DFT results

amorphous GaZnO_x (Ga/Zn = 5/1), O atom (bonded to 2 Ga and 1 Zn at 1.83 to 2.01 Å), quenched structure 3, no defects by r2SCAN with semicore states (remark: such values missed their lab check; a learned potential made the glass) → C_Q (e²qQ/h) of ¹⁷O 4.51 MHz
AlN (aluminum nitride), pair made of a S dopant on a N site and a Ti dopant on an Al site, charge 0, spin 1, about C3v symmetry, nucleus: Al with 4 N at 1.86 to 1.94 Å, 2.72 Å from the atom with the most spin, mean of 3 alike by r2SCAN on HSE06 geometries (remark: the isotropic part lacks core polarization) → a_iso(²⁷Al) 2.59 MHz, b(²⁷Al) = (A∥ − A_iso)/2 0.62 MHz
3C-SiC [F-43m], Cu on Si's site, 3C polytype, charge 0, spin 3/2, about Td symmetry, nucleus: Si with 4 C at 1.88 to 1.89 Å, 6.17 Å from the atom with the most spin, mean of 12 alike by hybrid DFT (HSE06) (remark: the isotropic part lacks core polarization) → isotropic part of the ²⁹Si hyperfine tensor -0.27 MHz, anisotropic part b of the silicon-29 hyperfine interaction (where A∥ = a + 2b) -0.28 MHz
one N2 molecule on free-standing graphene with a 16-atom hole (four rings, fused as in pyrene) whose 10 rim atoms are replaced by O, at its physisorption site by r2SCAN+rVV10 → maximum atomic displacement in the sheet 0.00 Å, net spin magnetisation 0.00 μB
Si(100)-(2×1), with one H on each dimer atom, reaction Si-H* + Ti(NMe2)4 → Si-NMe2* + TiH(NMe2)3 (ligand's swap with surface hydrogen), 1.18 nm² cell by transition-state theory on rev-vdW-DF2//r2SCAN+rVV10 (remark: not checked against measurements; the products lie above the transition state) → lg(k/s⁻¹) for passage over the barrier from the adsorbed state at 100 °C 0.0, lg(k/s⁻¹) for passage over the barrier from the adsorbed state at 200 °C 2.6, lg(k/s⁻¹) for passage over the barrier from the adsorbed state at 300 °C 4.3, lg(k/s⁻¹) for passage over the barrier from the adsorbed state at 400 °C 5.5
a single Al adatom at a B step (with a triangular microfacet), with Ag in every second site of its edge, of Al(111) by RPBE (remark: the adatom is metastable, as it's lower once it enters or rearranges the surface; the added element's arrangement is assumed) → energy at the lower step edge relative to the terrace -0.499 eV
the aqueous cleavage of the Si-O bond of Si(OH)2-O in the ring Si(OH)2O(SiH2O)3 (a cluster model of SiO2) by two HF, 3 further explicit waters, etchant at 1 mol/L, its parts already together, associative path by r2SCAN-D4/SMD//B3LYP-D4 (remark: this method missed its lab check) → ΔG of the reactant complex vs. separated reactants (25 °C) 18.3 kJ/mol, ΔG of TS1 for Si-F bond formation at 25 °C with respect to the separate reactants 50.4 kJ/mol, ΔG(INT1, adduct) at 25 °C relative to separated reactants 40.0 kJ/mol, relative Gibbs energy of the adduct INT2 (25 °C, separated reactants as zero) 17.4 kJ/mol, Gibbs free energy of the third transition state (Si–O cleavage with 4 H transfers) relative to the separated reactants at 25 °C 42.6 kJ/mol, Gibbs free energy of the product complex relative to the separated reactants at 25 °C 8.1 kJ/mol
(NH₂ + H)/GaN(101̄0) (one Ga-NH₂ bond per top Ga, one N-H bond per top N), Cl atom (bonded to Mo; Cl-Mo 2.56 Å) of intact adsorbed MoO2Cl2, areal coverage of 1.01 per square nanometer by PBEsol ΔSCF on r2SCAN+rVV10 geometries (remark: not checked against measurements) → Cl 2p3/2 binding energy shift relative to Cl bonded to Mo in gas-phase MoO₂Cl₂ -4.43 eV
polar orthorhombic (Pca21) HfO₂ with Be on 3.12% of the cation sites and compensating vacancies on 1.56% of the O sites, ε = +2% (biaxial), (001) film, Hf₃₁BeO₆₃ SQS supercell, uniform P reversal, oxygen moving across the cation planes via a Pbcm structure by r2SCAN+rVV10 → mean distance moved by the anions relative to the cations 0.746 Å, mean effective charge of an anion over its switching displacement -2.10 e
the reaction Si3H8* → SiH3SiHSiH3* + H* on Si-terminated NbSi2(10-12) precovered with 7.8 CH3 per nm², 1.53 nm² cell by r2SCAN+rVV10//rev-vdW-DF2 (remark: the same calculation in rev-vdW-DF2 missed its lab check on clean surfaces' barriers; the barrier may be too high, as the path starts above the reactants' lowest state; the surface itself rearranges; the layer rearranges into a higher form than its reference, and a lower one may exist; may include a further rebuilding of the surface) → Ea,app (from the gas-phase reactant) 1.11 eV
near-interfacial V_O defect with one Se atom added, a-Al₂O₃ on a-InGaZnO₄, at a depth of 0.2 Å in amorphous InGaZnO₄ from interface 1 by HISS (remark: one site in one model; a metastable level in HSE06; the passivant doesn't stay bonded at the defect; includes a wider rearrangement of the stack; its depth differs with its charge; the same calculation in HSE06 missed its lab check) → +5/+4 trap level above the valence band edge of amorphous InGaZnO₄ 1.25 eV
elementary step SiH₄* → SiH₃* + H* on the Si termination of TaSi₂(101̄2) at 7.9 nm⁻² Br precoverage, lateral cell area: 1.53 nm² by rev-vdW-DF2 (remark: this method missed its lab check on clean surfaces' barriers; the surface itself rearranges; it may split as it lands; the layer has a lower arrangement that the search missed; the layer rearranges into a higher form than its reference, and a lower one may exist; may include a further rebuilding of the surface; getting through the layer probably has a higher barrier) → barrier height from the adsorbed reactant to the transition state 1.18 eV
amorphous In-Ga oxide (In:Ga = 3:1), Ga atom (neighbours O at 1.89, 1.89, 1.92 and 2.00 Å; H at 1.81 Å; nearest metal In at 3.11 Å; 1.81 Å from the defect) at an O vacancy holding one H (charge +1; as H on metal; the missing O was bonded to 3 In and 1 Ga; nearest metals Ga at 2.0 Å, In at 2.1 Å, In at 2.2 Å, In at 2.4 Å and In at 3.6 Å) by r2SCAN ΔSCF (remark: not checked against measurements; a learned potential made the glass; without the cell's charged background, about 0.2 eV higher per unit of positive charge) → Ga 2p XPS binding energy shift vs. the mean over Ga atoms in the defect-free film 0.25 eV
VSi2 [P6222], He migration by the interstitial mechanism, at the highest saddle for diffusion along [001], He next to 1 V and 1 Si by DFT (r2SCAN) → d_min(He-V) 1.58 Å, d_min(He-Si) 1.84 Å, separation of the helium atom from the closest ideal He-neighboring silicon lattice site 1.26 Å, jump length of He 1.62 Å
Ge on Si's site near the interface of HfO2/SiO2 on Si(001), 0.7 Å into the amorphous SiO2 from interface 2, the first interface of SiO2 with HfO2, at a site bonded to 4 O, Fermi level at the VBM of Si, against Ge and Si by HISS (remark: one site in one model; includes a wider rearrangement of the stack; not converged with the cell's size; not checked against measurements) → ΔHf (q = -1) 4.96 eV, ΔHf (q = -2) 4.73 eV
shorted ZrO₂ FeCAP (Pca21 phase, (001) orientation) with NiAl(110) on both sides, thickness 8 cation planes, CsCl-structured NiAl strained in plane to the ferroelectric, atomically sharp interfaces, monodomain, polarization with respect to the cubic fluorite phase by r2SCAN+rVV10 (remark: this method missed its lab check; the electrode is strained by up to 7.8%; an electrode reconstructed; includes any change in the interface's bonding) → ΔφBn on switching P from pointing toward the electrode to pointing away from it 0.25 eV, effective screening length λ_eff 0.022 Å